At the r2SCAN on r2SCAN+rVV10 geometries level, a freestanding ZrO₂ membrane with (110) faces and 3 cation layers, derived from the centrosymmetric Pbcn polymorph (indexed on a 5.0 × 5.6 × 5.2 Å cell, bare) (remark: not checked against measurements; the Pbcn crystal isn't quite a minimum; it may have no barrier to the lower form; only metastable) shows a surface energy γ (mean of both faces) of 1.46 J m⁻², an energy above the bulk monoclinic (P21/c) polymorph of 720.0 meV per cation and a size of the vacuum-level shift from one face to the other of 0.01 eV. At the r2SCAN+rVV10 level, a substrate-free HfO₂ film with a thickness of 6 cation layers, cut parallel to the (100) plane of the polar Pca21 crystal (polar axis c, 1×2 cell, bare) (remark: not checked against measurements) shows a surface energy γ (mean of both faces) of 1.99 J m⁻², an energy above the bulk monoclinic (P21/c) polymorph of 566.9 meV per cation, an E(parent bulk) − E(monoclinic P21/c bulk) of 44.8 meV per cation and a size of the vacuum-level shift from one face to the other of 0.00 eV.